RPBE//rev-vdW-DF2 gives the reaction SiH3Cl* → SiH3* + Cl* on Si-terminated NbSi2(10-12) precovered with 6.5 Br per nm² (1.53 nm² cell) (remark: not checked against measurements; the surface itself rearranges) a reaction energy (each species adsorbed separately) of 0.84 eV.
ωB97M-V//ωB97X-D3(BJ) gives the gas-phase reaction of ReCl<sub>5</sub> with HN(CH<sub>3</sub>)<sub>2</sub> to form Re(N(CH<sub>3</sub>)<sub>2</sub>)Cl<sub>4</sub> by proton transfer and HCl elimination (remark: this method missed its lab check on activation energies; strong spin-orbit coupling is left out) an activation enthalpy at 298 K (from separated reactants, triplet path) of 8.3 kJ/mol.
HSE06 (relaxed in HSE06) + transition-state theory with r²SCAN prefactors predicts that F_O in amorphous In-Ga oxide (In:Ga = 1:1) (averaged over sites) (remark: a learned potential made the glass; not checked against measurements; a lower hop is often missed; one hop doesn't show how mobile it is) has a log10 of the lowest-barrier hop's rate per second (charge +1, F moves to another place, at 100 °C) of -3.7, a log10 of the lowest-barrier hop's rate per second (charge +1, F moves to another place, at 250 °C) of 1.0 and a log10 of the lowest-barrier hop's rate per second (charge +1, F moves to another place, at 400 °C) of 3.6.
DFT-LDA predicts that a parallel-aligned van der Waals bilayer of WSi<sub>2</sub>N<sub>4</sub> with an AbBcBbA bottom layer and a BcCaCcB top layer (biaxial strain of +2%, stacking sequence read from the bottom up, capital letters denote anions) (remark: not checked against measurements) has a valence band maximum relative to the vacuum above of -4.949 eV and a conduction band minimum relative to the vacuum above of -3.586 eV.
PBEsol ΔSCF on r²SCAN+rVV10 geometries gives a C atom (in C3H10NSi; bonded to 3 H and Si; one of 3 alike) of reacted SiMe3(NHSiMe3) (split into C3H10NSi (on Hf) and C3H9Si (on O)) on bare monoclinic HfO2(001) (coverage 0.95 per nm²) (remark: not checked against measurements; the surface is metastable, as it has a lower form; other products may be lower) a core-level C 1s binding-energy shift (relative to C bonded to 3 H and Si in gaseous SiMe3(NHSiMe3)) of -0.52 eV.
r²SCAN on r²SCAN+rVV10 geometries predicts that a C atom (bonded to 3 H and C; one of 2 alike) of intact adsorbed HNEt2 on clean Ir(111) surface (adsorbed at a surface density of 0.98 × 10¹⁴ per cm²) has a Bader charge of C (ground state) of -0.04 e, a Bader charge of C (with the core hole, counting its charge) of -1.11 e, an adsorbate's gain of Bader electrons with the core hole (which overstates the charge transfer) of 0.35 and a range of the initial-state C 1s shifts over the like atoms (highest less lowest) of 0.20 eV.
HSE06 hybrid DFT gives Mn on Ge's site in diamond-cubic Ge (space group Fd-3m) (at the measured lattice, charge -2, spin 5/2, about Td symmetry, nucleus: Mn with 4 Ge at 2.45 to 2.46 Å, part of the defect and with the most spin) (remark: transition-metal guests' couplings missed their lab check; the orbital term is left out, and may be large) a principal ⁵⁵Mn hyperfine value (smallest in size) of -48.7 MHz, a principal ⁵⁵Mn hyperfine value (middle in size) of -48.7 MHz, a principal ⁵⁵Mn hyperfine value (largest in size) of -48.7 MHz and a core-polarization part of the isotropic ⁵⁵Mn hyperfine coupling of -215 MHz.
r²SCAN ΔSCF predicts that a substitutional Sc impurity at the Si site neighboring a substitutional B impurity at the Si site in 4H-carborundum (4H polytype, charge 0, on the Si site with 4 C at 1.88 to 1.89 Å, atom: B with 4 C at 1.61 to 1.84 Å, part of the defect) (remark: such values missed their lab check, which had only other elements) has a core-level B 1s binding-energy shift (relative to B on Si's site at charge -1) of 0.75 eV, an initial-state part of the B 1s shift (relative to B on Si's site at charge -1) of 0.64 eV and a final-state (screening) part of the B 1s shift (relative to B on Si's site at charge -1) of 0.11 eV.
r2SCAN meta-GGA predicts that a free-standing 2.95 nm thick (001) film of NbAs (space group I41md) (20 atomic layers, unlike faces with the top one Nb-terminated) (remark: this method missed its lab check on elements' work functions; magnetic here, unlike the bulk, perhaps spuriously) has a work function (mean of the top and bottom faces) of 4.45 eV.
PBEsol ΔSCF on r²SCAN+rVV10 geometries predicts that an O atom (bonded to H and C, and to Zr of the surface; donating an H bond to O) of intact adsorbed BuOH on hydroxylated monoclinic ZrO2(-111), with 4.5 bridging OH per nm² (coverage 0.75 per nm²) (remark: not checked against measurements; a bond of the surface opens) has a core-level O 1s binding-energy shift (relative to O bonded to H and C in gaseous BuOH) of -1.53 eV.
ωB97M-V/SMD//B3LYP-D4 gives the reaction of the OH⁻ anion with Ge(SiH<sub>3</sub>)(OH)<sub>2</sub>–SiH<sub>3</sub> (model compound for SiGe) that cleaves the Ge–Si linkage in water (no extra explicit H2O, [etchant] = 1 M, associative mechanism) (remark: this method missed its lab check; with so few waters the barrier may be far off; ωB97M-V's barriers for Ge and SiGe are far above those from measured etch rates) a Gibbs energy barrier at 25 °C (largest rise from the reactants or any minimum reached first) of 51.8 kJ/mol, a log10 of the Eyring rate per bond in s⁻¹ (25 °C, 1 mol/L of etchant) of 3.7 and a log10 of the second-order Eyring rate constant per bond in L mol⁻¹ s⁻¹ (25 °C, dilute limit) of 8.1.
rev-vdW-DF2 predicts that an adlayer of OH on Al-terminated NiAl(100) (1.0 nm² cell) (remark: the surface itself rearranges) has a work function (13.1 per nm²) of 3.90 eV, a mean Bader charge per adsorbate (13.1 per nm²) of -0.87 e, a work function (17.1 per nm²) of 3.28 eV and a mean Bader charge per adsorbate (17.1 per nm²) of -0.88 e.
RPBE//rev-vdW-DF2 gives (CH3)2NNH2(ads) on PhEt/Mo(110) (PhEt coverage 1.7 nm⁻²) (1.75 nm² cell, PhEt: ethylbenzene) (remark: the same calculation in rev-vdW-DF2 missed its lab check on clean surfaces; the search may have missed a lower arrangement of the layer; the clean surface's cell may differ in width) a change in adsorption energy from the clean surface (positive if weaker) of 0.74 eV.
r²SCAN on r²SCAN+rVV10 geometries gives a C atom (in CH4Al; bonded to 3 H and Al) of the adsorbed product of the step O-AlMe(OiPr)* → O-AlHMe* + Me2C=O (earlier: AlMe2(OiPr) monomer binds at O-H and loses Me as CH4) on (101)-oriented α-cristobalite SiO<sub>2</sub> with a single-silanol surface concentration of 4.9 × 10¹⁴ cm⁻² (adsorbed at a surface density of 0.61 × 10¹⁴ per cm²) (remark: the product may have lower forms) a Bader charge of C (ground state) of -0.71 e, a Bader charge of C (with the core hole, counting its charge) of -1.37 e and an adsorbate's gain of Bader electrons with the core hole (which overstates the charge transfer) of 0.10.
rev-vdW-DF2//r²SCAN+rVV10 predicts that the reaction Zr* + 4 F* + 2 H2(g) → Zr vacancy + ZrH2F2(g) + 2 HF(g) at a top Zr atom (originally bonded to 6 F; already out on the surface, 6.4 Å from its lattice site) on fluorinated (-111) surface of monoclinic ZrO<sub>2</sub> with 18.0 F atoms per nm² (after surface restructuring, in a cell of 1.33 nm²) (remark: r2SCAN+rVV10 missed its lab check on which materials etch; the surface has many rebuilt forms, and lower ones may exist; the surface is metastable, as it has a lower form) has an overall reaction energy per atom removed of 6.56 eV.
r²SCAN+rVV10 on rev-vdW-DF2 geometries predicts that an ordered monolayer of the silanetriol C12H25F3O3Si (O-H* + R-Si(OH)3 → O-Si(OH)2R* + H2O, R = 12,12,12-trifluorododecyl) on β-Si3N4(0001) with 6.0 OH and 6.0 NH per nm² (2 molecules per nm², 1 per cell) (remark: not checked against measurements; the silanes aren't cross-linked; the uncoated surface has a lower, rebuilt form) has a reaction energy per molecule (from the uncoated surface and the gas, negative if favourable) of -1.59 eV.
r2SCAN meta-GGA gives a H interstitial defect neighboring a Zn-site vacancy in zinc-blende ZnS (space group F-43m) (charge -1, C3v symmetry, atom: the defect's H, with 1 S as neighbours) an on-site force constant (stiffest axis, with all other atoms held) of 22.5 eV/Å², an on-site force constant (middle axis, with all other atoms held) of 1.14 eV/Å², an on-site force constant (softest axis, with all other atoms held) of 1.13 eV/Å² and a harmonic zero-point energy with H less that with D of 64 meV.
HSE06 on r²SCAN geometries gives an O atom (of a hydroxyl; neighbours Zn at 2.05 Å (which has 4 O), Zn at 2.13 Å (4 O), Zn at 2.47 Å (5 O); H at 0.965 Å; 0.97 Å from the defect) at interstitial H (charge -1; as a hydroxyl; nearest metals Zn at 2.4 Å, Zn at 2.6 Å, Zn at 2.7 Å, Zn at 2.7 Å and Zn at 2.7 Å) in amorphous Ga-Zn oxide (Ga:Zn = 1:5) (remark: such values missed their lab check; a learned potential made the glass; metals trap two of the electrons, and in HSE06 such forms are almost never as stable as charge +1; includes a lasting rearrangement of the glass) a quadrupole coupling C_Q of ¹⁷O of -6.98 MHz and a field-gradient asymmetry η of 0.45.
HSE06 on r²SCAN geometries predicts that N-doped ZnSe (F-43m, 6.25% of Se sites substituted, 1.4×10²¹ cm⁻³) (neutral dopants arranged periodically, fixed undoped r2SCAN cell, without spin-orbit interaction) (remark: not checked against measurements) has a Fermi level below the valence band edge (undoped host with as many holes in jellium) of 0.238 eV.
r²SCAN+rVV10 on r²SCAN geometries gives an extra Mo atom in amorphous Hf2Si2O5N2 (mean over cells' lowest sites) (remark: not checked against measurements; a learned potential made the glass) a transition level above valence band (+5/+4) of 0.17 eV, a transition level above valence band (+4/+3) of 0.55 eV, a transition level above valence band (+3/+2) of 1.49 eV and a transition level above valence band (+2/0) of 2.24 eV.
RPBE gives Ru (elemental ruthenium) (space group P6<sub>3</sub>/mmc) (under (11-20)[0001] shear, all other stress components relaxed) (remark: not checked against measurements; in r2SCAN an instability sets in before the peak) an engineering shear strain at the peak stress of 17.5 %.
r²SCAN with a full core hole predicts that an O atom (neighbours Ga at 1.84 Å (which has 4 O), In at 2.07 Å (5 O), In at 2.16 Å (6 O)) in amorphous indium gallium oxide with an atomic In:Ga ratio of 1:2 (no defects, quench #7, broadening = 1 eV, energy calibrated to expt. ZnO peak) (remark: not checked against measurements; a learned potential made the glass) has a peak cross-section of the O K-edge absorption (1st of 4 peaks) of 0.97 Mb, a peak cross-section of the O K-edge absorption (2nd of 4 peaks) of 0.89 Mb, a peak cross-section of the O K-edge absorption (3rd of 4 peaks) of 0.68 Mb and a peak cross-section of the O K-edge absorption (4th of 4 peaks) of 0.36 Mb.
PBEsol on r²SCAN geometries predicts that Zn migration by the vacancy mechanism in V2AlC (space group P63/mmc) (on Al's site, paired with a vacancy of Al) (remark: not checked against measurements; activation energies built on it missed their lab check) has a migration barrier (within the (001) plane) of 0.79 eV and a top of the highest hop in which the guest moves (above the lowest guest-vacancy pair) of 0.70 eV.
HSE06 hybrid DFT predicts that Ca on Y's site next to interstitial H in cubic Y2O3 (space group Ia-3) (charge -1, spin 1/2, on the Y site with 6 O at a mean 2.28 Å, about C1 symmetry, nucleus: O with 4 Y at 2.24 to 2.34 Å and 1 H at 2.54 Å, 2.54 Å from the atom with the most spin, mean of 2 alike) (remark: this charge is never the stable one) has an isotropic ¹⁷O hyperfine coupling a of -11.4 MHz, an axial ¹⁷O hyperfine coupling b (A∥ = a + 2b) of -6.77 MHz, a quadrupole coupling eQVzz/h of ¹⁷O of -0.82 MHz, a field-gradient asymmetry η of 0.70, a net spin on the atom (in its Voronoi cell) of 0.037 electrons and a net s spin on the atom (in its PAW sphere) of 0.002 electrons.
r²SCAN+rVV10 predicts that an N atom (bonded to H and 2 C, and to Ga of the surface; donating an H bond to N) of intact adsorbed HNMe2 on bare GaN(10-10) (coverage 1.01 per nm²) has a bond length N-H of 1.04 Å, a bond length N-C of 1.47 Å, a bond length N-Ga (to the surface) of 2.05 Å, a hydrogen-bond length from H to its acceptor (donated to N) of 1.92 Å and a height above the adsorbate-free surface's top heavy atom of 1.7 Å.
rev-vdW-DF2 on r²SCAN+rVV10 geometries gives one CO molecule on free-standing monolayer h-BN with a triangular 16-atom hole (ten B and six N) whose 12 rim atoms are replaced by O (the relaxed defect's two sides differ, and one is called the upper) (remark: r2SCAN+rVV10 missed its lab check on the few such cases measured) an adsorption energy (in its physisorption well on the upper side, negative if bound) of -0.120 eV.
RPBE predicts that a substitutional C impurity at the S site neighboring a substitutional C impurity at the S site in 2H-moly disulfide (space group P6<sub>3</sub>/mmc) (2H polytype, at the measured lattice, charge 0, D3h symmetry, local vibrational mode: the 3rd highest of 5, shared by the defect's C and C, 2-fold degenerate) has a harmonic wavenumber of 615 cm-1.
r²SCAN+rVV10 on rev-vdW-DF2 geometries predicts that an ordered monolayer of the sulfonic acid C10H5F17O3S (R-SO3H → RSO3* + H*, R = 1H,1H,2H,2H-perfluorodecyl, H* on a surface anion) on unpassivated (110) face of rutile-structured TiO<sub>2</sub> (1-molecule cell, 2.61 molecules/nm²) (remark: this kind of calculation missed its lab check; sensitive to the slab's thickness; such changes were mostly too negative) has a change in work function on coating (the step in the vacuum level, with no band bending) of -0.13 eV.
PW6B95-D3(BJ)//ωB97X-D3(BJ) predicts that the reactant complex of the gas-phase abstraction GaF3 + SiCl3 → GaF2 + SiCl3F (doublet) (remark: not checked against measurements) has an enthalpy at 298 K relative to the separated reactants of -49.7 kJ/mol.
HSE06 on r²SCAN geometries gives an O atom (bonded to 5 Zn; 3.83 Å from the defect) at interstitial H (charge +1; as a hydroxyl; nearest metals Zn at 2.4 Å, Zn at 2.6 Å, Zn at 2.6 Å, Zn at 2.8 Å and Zn at 2.9 Å) in amorphous indium zinc oxide with an atomic In:Zn ratio of 1:5 (remark: such values missed their lab check; a learned potential made the glass; includes a lasting rearrangement of the glass) a quadrupole coupling C_Q of ¹⁷O of 1.34 MHz.
spin-polarized r²SCAN+rVV10 on geometries relaxed without spin predicts that a shorted metal-ferroelectric-metal structure of Pca2_1 HfO<sub>2</sub>(001) with Ta-terminated TaN(111) as top and bottom electrodes (film thickness 8 cation planes, misfit strain taken up by rock-salt TaN, sharp interfaces, no domain walls, P measured from cubic fluorite) (remark: the same calculation in r2SCAN+rVV10 missed its lab check; an electrode reconstructed; includes any change in the interface's bonding) has a change in the electron barrier on polarization switching (pointing away from the electrode minus toward it) of -0.86 eV.
B3LYP-D4/C-PCM predicts that the third transition state in the aqueous cleavage of the Si-O bond of SiF3-OH by water (helped by H3PO4) (3 further explicit waters, etchant at 1 mol/L, associative path; at this point: H transfer) (remark: a structure keeps a stray imaginary mode) has a Si-O distance (bond to the leaving group) of 1.718 Å and a magnitude of the imaginary frequency of 233 cm-1.